formula  case  method  remark  result
breaking of the Ge-O bond in a cluster model of GeO$_{2}$, GeCl$_{2}$(OH)-OGeH$_{3}$, by HF with H$_{3}$O⁺ participation in the aqueous phase  associative reaction path, 1 M etchant as a preformed complex, 3 added explicit waters  ωB97M-V/C-PCM//B3LYP-D4  this method missed its lab check; in ωB97M-V/SMD it lies below a neighboring minimum, so is no barrier from that side  Gibbs free energy of the second transition state (H transfer) relative to the separated reactants at 25 °C 44.2 kJ mol⁻¹
the aqueous cleavage of the Si-O bond of Si(CH=CH2)(OH)2-OSiH3 (a cluster model of a low-k film or a silane's monolayer) by HF  3 further explicit waters, etchant at 1 mol/L, associative path  LC-ωPBE-D3(BJ)/SMD//B3LYP-D4  this method missed its lab check; in ωB97M-V/SMD it lies below a neighboring minimum, so is no barrier from that side  Gibbs free energy of the second transition state (H transfer) relative to the separated reactants at 25 °C 45.7 kJ mol⁻¹; free energy at 25 °C of the third activated complex (cleavage of the Si-O bond) with the separated reactants taken as zero 44.1 kJ mol⁻¹
HF attack on Si(OH)$_{3}$-OH in water with cleavage of the Si-O bond  no further explicit waters, etchant at 1 mol/L, associative path  DLPNO-CCSD(T)/CBS//B3LYP-D4 plus ωB97M-V/SMD solvation  this method missed its lab check; in ωB97M-V/SMD it lies below a neighboring minimum, so is no barrier from that side  ΔG(isolated reactants → transition state 2) for cleavage of the Si–O bond at 25 °C 6.3 kJ mol⁻¹
Si–N bond cleavage by H$_{3}$PO$_{4}$ together with H$_{3}$O⁺ in the silicon nitride cluster model Si(NH$_{2}$)$_{3}$-N(SiH$_{3}$)$_{2}$ in aqueous solution  associative reaction path, 1 M etchant as a preformed complex, 3 added explicit waters  PBE0-D3(BJ)/SMD//B3LYP-D4  this method missed its lab check; in ωB97M-V/SMD it lies below a neighboring minimum, so is no barrier from that side  Gibbs free energy of the second transition state (H transfer) relative to the separated reactants at 25 °C -95.2 kJ mol⁻¹; ΔG(TS4) vs. separated reactants (H transfer, 25 °C) -129.9 kJ mol⁻¹
aqueous-phase hydrolysis of the In-Sb linkage by H$_{3}$O⁺ in the InCl$_{2}$(H$_{2}$O)-SbH$_{2}$ cluster representing InSb  with 3 extra water molecules treated explicitly, 1 mol L⁻¹ etchant, via hydrolysis  PBE0-D3(BJ)/SMD//B3LYP-D4  this method missed its lab check; no saddle was found, so a constrained structure stands in for it; includes the metal's uptake of water; the metal may hold too few waters  ΔG(isolated reactants → transition state 2) for cleavage of the In–Sb bond at 25 °C 73.5 kJ mol⁻¹
aqueous cleavage of the Si-Si bond of SiH2-SiH2 in the ring SiH2(SiH2)4 (a cluster model of amorphous silicon) by F⁻  3 added explicit waters, c(etchant) = 1 mol/L, along the associative path  DLPNO-CCSD(T)/CBS//B3LYP-D4 plus ωB97M-V/SMD solvation  this method missed its lab check; no saddle was found, so a constrained structure stands in for it; in ωB97M-V/SMD it lies below a neighboring minimum, so is no barrier from that side  Gibbs energy change from the separated reactants to transition state 2 (Si–Si bond scission) at 25 °C 76.0 kJ mol⁻¹; G$_{rel}$ of the 3rd TS (Si-O bond-forming step, T = 25 °C, zero at separated reactants) 80.2 kJ mol⁻¹
aqueous cleavage of the Si-N bond of Si(OPO(OH)2)(OH)2-NHSiH3 (a cluster model of nitride in phosphoric acid) by water (helped by H3PO4)  3 added explicit waters, c(etchant) = 1 mol/L, along the associative path  r²SCAN-D4/SMD//B3LYP-D4  this method missed its lab check; in ωB97M-V/SMD it lies below a neighboring minimum, so is no barrier from that side  Gibbs free energy of the second transition state (H transfer) relative to the separated reactants at 25 °C -22.3 kJ mol⁻¹
aqueous cleavage of the Si-Si bond of SiH(OH)-SiH2 in the ring SiH(OH)(SiH2)3 (a cluster model of amorphous silicon) by F⁻  3 added explicit waters, c(etchant) = 1 mol/L, along the associative path  DLPNO-CCSD(T)/CBS//B3LYP-D4 plus ωB97M-V/SMD solvation  this method missed its lab check; in ωB97M-V/SMD it lies below a neighboring minimum, so is no barrier from that side  Gibbs energy change from the separated reactants to transition state 2 (Si–Si bond scission) at 25 °C 23.1 kJ mol⁻¹
In(OH)$_{2}$(H$_{2}$O)-NH$_{2}$ + Br$_{2}$ reaction in water (In–N bond oxidation, cluster model of InN)  reactants plus 3 explicit H2O, etchant conc. 1 M, multistep oxidative route  r²SCAN-D4/SMD//B3LYP-D4  this method missed its lab check; no saddle was found, so a constrained structure stands in for it; in ωB97M-V/SMD it lies below a neighboring minimum, so is no barrier from that side; includes the metal's uptake of water; the metal may hold too few waters  Gibbs energy change from the separated reactants to transition state 2 (Br–Br bond scission) at 25 °C 1.7 kJ mol⁻¹
Si-N bond scission by aqueous HF in Si(NH$_{2}$)$_{3}$-NHSiF$_{3}$ (a model cluster for Si3N4)  3 added explicit waters, c(etchant) = 1 mol/L, along the associative path  LC-ωPBE-D3(BJ)/SMD//B3LYP-D4  this method missed its lab check; in ωB97M-V/SMD it lies below a neighboring minimum, so is no barrier from that side  relative Gibbs energy of TS2 (2 H transfers, 25 °C, separated reactants = 0) -20.8 kJ mol⁻¹
Si–Ge bond cleavage in SiH$_{2}$(GeH$_{3}$)-GeH$_{3}$ (a cluster model of SiGe) by H$_{2}$F$_{3}$⁻ in aqueous solution  3 added explicit waters, c(etchant) = 1 mol/L, along the associative path  r²SCAN-D4/SMD//B3LYP-D4  this method missed its lab check; no saddle was found, so a constrained structure stands in for it  ΔG(isolated reactants → transition state 2) for cleavage of the Si–Ge bond at 25 °C 87.9 kJ mol⁻¹
hydrolysis of B(OH)$_{2}$–NHSiH$_{3}$ (a cluster mimicking SiBN) at the B–N bond promoted by H$_{3}$PO$_{4}$(aq)  3 added explicit waters, c(etchant) = 1 mol/L, along the associative path  r²SCAN-D4/SMD//B3LYP-D4  this method missed its lab check; in ωB97M-V/SMD it lies below a neighboring minimum, so is no barrier from that side  Gibbs free energy of the second transition state (H transfer) relative to the separated reactants at 25 °C 12.4 kJ mol⁻¹
the aqueous cleavage of the Si-N bond of SiF2-NH in the ring SiF2NH(SiH2NH)2 (a cluster model of silicon nitride) by acid hydrolysis with H3O⁺  3 further explicit waters, etchant at 1 mol/L, associative path  ωB97M-V/C-PCM//B3LYP-D4  this method missed its lab check; in ωB97M-V/SMD it lies below a neighboring minimum, so is no barrier from that side  Gibbs free energy of the second transition state (H transfer) relative to the separated reactants at 25 °C 47.4 kJ mol⁻¹; ΔG(TS4) vs. separated reactants (H transfer, 25 °C) 26.0 kJ mol⁻¹; Gibbs energy of the sixth transition state relative to the separated reactants (2 H transfers, 25 °C) 2.3 kJ/mol
H$_{3}$O⁺-mediated hydrolysis of the Si–N bond of the SiO_xN_y model cluster Si(NHSiH$_{3}$)(OSiH$_{3}$)(OH)-NHSiH$_{3}$ in water  3 added explicit waters, c(etchant) = 1 mol/L, along the associative path  ωB97M-V/C-PCM//B3LYP-D4  this method missed its lab check; in ωB97M-V/SMD it lies below a neighboring minimum, so is no barrier from that side  Gibbs free energy of the second transition state (H transfer) relative to the separated reactants at 25 °C 41.6 kJ mol⁻¹; ΔG(separated reactants → H-transfer TS3) at 25 °C 48.5 kJ mol⁻¹
Si–Ge bond cleavage in SiH(GeH$_{3}$)(SiH$_{3}$)-GeH$_{3}$ (a cluster model of SiGe) by HF$_{2}$⁻ in aqueous solution  3 added explicit waters, c(etchant) = 1 mol/L, along the associative path  PBE0-D3(BJ)/SMD//B3LYP-D4  this method missed its lab check; no saddle was found, so a constrained structure stands in for it  ΔG(isolated reactants → transition state 2) for cleavage of the Si–Ge bond at 25 °C 102.0 kJ mol⁻¹
aqueous-phase Si–F hydrolysis of SiH$_{3}$-F by H2O  pure water, 3 explicit water molecules added, via the associative pathway  LC-ωPBE-D3(BJ)/SMD//B3LYP-D4  this method missed its lab check; in ωB97M-V/SMD it lies below a neighboring minimum, so is no barrier from that side  relative Gibbs energy of TS2 (2 H transfers, 25 °C, separated reactants = 0) 56.3 kJ mol⁻¹; G(TS3) − G(separated reactants) at 25 °C for Si–F bond breaking with 2 H transfers 57.5 kJ mol⁻¹
hydrolysis of the Si–O bond of Si(OSiH$_{3}$)(CH$_{3}$)$_{2}$-OSiH$_{3}$ (a low-k organosilicate cluster model) in aqueous solution  pure water, 3 explicit water molecules added, via the associative pathway  ωB97M-V/SMD//B3LYP-D4  this method missed its lab check; in ωB97M-V/SMD it lies below a neighboring minimum, so is no barrier from that side  Gibbs free energy of the second transition state (H transfer) relative to the separated reactants at 25 °C 115.0 kJ mol⁻¹; G(TS3) − G(separated reactants) at 25 °C for Si–O bond breaking with 2 H transfers 126.9 kJ mol⁻¹
hydrolytic scission of the Si–N linkage of Si(NHSiH$_{3}$)$_{2}$F-NHSiH$_{3}$, a molecular model of silicon nitride, facilitated by 1,2-diaminoethane in aqueous medium  3 added explicit waters, c(etchant) = 1 mol/L, along the associative path  r²SCAN-D4/SMD//B3LYP-D4  this method missed its lab check; in ωB97M-V/SMD it lies below a neighboring minimum, so is no barrier from that side  Gibbs free energy of the second transition state (H transfer) relative to the separated reactants at 25 °C 14.9 kJ mol⁻¹
the aqueous cleavage of the Zn-O bond of Zn(OH)(H2O)2-OZn(OH)(H2O)2 (a cluster model of an oxide of In, Ga, Zn or Sn, such as IGZO or ITO) by H2PO4⁻  3 further explicit waters, etchant at 1 mol/L, a path on which the metal first binds the new group  LC-ωPBE-D3(BJ)/SMD//B3LYP-D4  this method missed its lab check; no saddle was found, so a constrained structure stands in for it; includes the metal's uptake of water; the metal may hold too few waters; forms with a further bridge, which can be much lower, were left out  Gibbs free energy of TS2 (Zn–O bond formation) relative to the separated reactants at 25 °C -18.8 kJ mol⁻¹
breaking of the silicon–silicon bond in SiH$_{2}$(SiH$_{3}$)-SiH$_{3}$ (a molecular model of silicon) by the F⁻ anion with the NH$_{4}$⁺ cation in water  associative reaction path, 1 M etchant as a preformed complex, 3 added explicit waters  DLPNO-CCSD(T)/CBS//B3LYP-D4 plus ωB97M-V/SMD solvation  this method missed its lab check; no saddle was found, so a constrained structure stands in for it; in ωB97M-V/SMD it lies below a neighboring minimum, so is no barrier from that side  Gibbs energy change from the separated reactants to transition state 2 (Si–Si bond scission) at 25 °C 105.8 kJ mol⁻¹
the aqueous cleavage of the Si-Si bond of SiH2(OH)-SiF3 (a cluster model of silicon) by water  3 further explicit waters, in pure water, associative path  ωB97M-V/SMD//B3LYP-D4  this method missed its lab check; in ωB97M-V/SMD it lies below a neighboring minimum, so is no barrier from that side  Gibbs free energy of the second transition state (H transfer) relative to the separated reactants at 25 °C 41.6 kJ mol⁻¹; Gibbs energy of the third transition state relative to the separated reactants (Si-Si breaks, 25 °C) 49.1 kJ/mol; free energy of TS4 (2 hydrogen transfers) relative to the isolated reactants at 25 °C 23.5 kJ mol⁻¹
aqueous cleavage of the Si-C bond of Si(CH2SiH3)(OH)2-CH2SiH3 (a cluster model of SiC or SiCO) by water (helped by H2PO4⁻)  dissociative reaction path, 1 M etchant, 3 added explicit waters  r²SCAN-D4/SMD//B3LYP-D4  this method missed its lab check; no saddle was found, so a constrained structure stands in for it  ΔG(TS2) vs. separated reactants (Si–O formation, 3 H transfers, 25 °C) 98.4 kJ mol⁻¹
the aqueous cleavage of the Si-Si bond of SiF-Si at a corner of a ten-atom cage cut from silicon and capped with H, as on a (111) face (a cluster model of silicon) by F⁻  3 further explicit waters, etchant at 1 mol/L, associative path  ωB97M-V/C-PCM//B3LYP-D4  this method missed its lab check; no saddle was found, so a constrained structure stands in for it  Gibbs energy change from the separated reactants to transition state 2 (Si–Si bond scission) at 25 °C 63.1 kJ mol⁻¹; G$_{rel}$ of the 3rd TS (Si-O bond-forming step, T = 25 °C, zero at separated reactants) 66.4 kJ mol⁻¹
aqueous cleavage of the Al-O bond of [Al(OH)3-OSi(OH)3]⁻ (a cluster model of a silicate of Al) by HF with H3O⁺  pathway with the new ligand coordinating to the metal first, 3 additional explicit waters, preformed etchant complex at 1 mol/L  r²SCAN-D4/SMD//B3LYP-D4  this method missed its lab check; in ωB97M-V/SMD it lies below a neighboring minimum, so is no barrier from that side; includes the metal's uptake of water; the metal may hold too few waters; forms with a further bridge, which can be much lower, were left out  Gibbs free energy of the second transition state (H transfer) relative to the separated reactants at 25 °C -59.4 kJ mol⁻¹
the aqueous cleavage of the B-O bond of [B(OH)F2-OSiH3]⁻ (a cluster model of borosilicate glass) by HF with H3O⁺  3 further explicit waters, etchant at 1 mol/L, its parts already together, dissociative path  ωB97M-V/C-PCM//B3LYP-D4  this method missed its lab check; no saddle was found, so a constrained structure stands in for it  free energy of the second transition state (B–F bond formation and hydrogen transfer) with respect to the isolated reactants at 25 °C 19.0 kJ mol⁻¹
the aqueous cleavage of the Si-Ge bond of SiH2F-GeH3 (a cluster model of SiGe) by F⁻  3 further explicit waters, etchant at 1 mol/L, associative path  DLPNO-CCSD(T)/CBS//B3LYP-D4 plus ωB97M-V/SMD solvation  this method missed its lab check; in ωB97M-V/SMD it lies below a neighboring minimum, so is no barrier from that side  Gibbs free energy of TS2 (Si–O bond formation) relative to the separated reactants at 25 °C 47.8 kJ mol⁻¹
the aqueous cleavage of the Si-O bond of Si(OSiH3)2F-OSiH3 (a cluster model of SiO2) by water (helped by ethylenediamine)  3 further explicit waters, etchant at 1 mol/L, associative path  ωB97M-V/C-PCM//B3LYP-D4  this method missed its lab check; in ωB97M-V/SMD it lies below a neighboring minimum, so is no barrier from that side  Gibbs free energy of the second transition state (H transfer) relative to the separated reactants at 25 °C 16.7 kJ mol⁻¹
HF$_{2}$⁻-induced cleavage in water of the Si–Ge bond in a Si(OSiH$_{3}$)(GeH$_{3}$)$_{2}$-GeH$_{3}$ cluster representing SiGe below its native oxide layer  3 added explicit waters, c(etchant) = 1 mol/L, along the associative path  r²SCAN-D4/SMD//B3LYP-D4  this method missed its lab check; no saddle was found, so a constrained structure stands in for it  ΔG(isolated reactants → transition state 2) for cleavage of the Si–Ge bond at 25 °C 62.1 kJ mol⁻¹
the aqueous cleavage of the Si-O bond of Si(OH)2-O in the ring Si(OH)2O(Si(OH)2O) (a cluster model of strained SiO2) by HF with H3O⁺  3 further explicit waters, etchant at 1 mol/L, its parts already together, associative path  ωB97M-V/C-PCM//B3LYP-D4  this method missed its lab check; a structure keeps a stray imaginary mode  Gibbs free energy of TS2 (Si–O bond cleavage with 3 H transfers) relative to the separated reactants at 25 °C 8.9 kJ mol⁻¹
hydrolytic Si–N scission mediated by aqueous H$_{2}$SO$_{4}$ in a Si(NH$_{2}$)$_{3}$-NHSiH$_{3}$ cluster representing silicon nitride  associative reaction path, 1 M etchant as a preformed complex, 3 added explicit waters  ωB97M-V/SMD//B3LYP-D4  this method missed its lab check; in ωB97M-V/SMD it lies below a neighboring minimum, so is no barrier from that side  Gibbs free energy of the second transition state (H transfer) relative to the separated reactants at 25 °C -67.2 kJ mol⁻¹; Gibbs free energy of TS5 (H transfer) relative to the separated reactants at 25 °C -109.9 kJ mol⁻¹
breaking of the Ge-O bond in a cluster model of GeO$_{2}$, GeCl(OH)$_{2}$-OGeH$_{3}$, by HF with H$_{3}$O⁺ participation in the aqueous phase  associative reaction path, 1 M etchant as a preformed complex, 3 added explicit waters  LC-ωPBE-D3(BJ)/SMD//B3LYP-D4  this method missed its lab check; in ωB97M-V/SMD it lies below a neighboring minimum, so is no barrier from that side  Gibbs free energy of the second transition state (H transfer) relative to the separated reactants at 25 °C 21.1 kJ mol⁻¹
OH⁻-mediated Si–N bond breaking in the SiF$_{3}$-NH$_{2}$ cluster model of silicon nitride in water  3 added explicit waters, c(etchant) = 1 mol/L, along the associative path  ωB97M-V/SMD//B3LYP-D4  this method missed its lab check; in ωB97M-V/SMD it lies below a neighboring minimum, so is no barrier from that side  relative Gibbs energy of TS2 (2 H transfers, 25 °C, separated reactants = 0) 11.9 kJ mol⁻¹; ΔG(TS4) vs. separated reactants (H transfer, 25 °C) -46.9 kJ mol⁻¹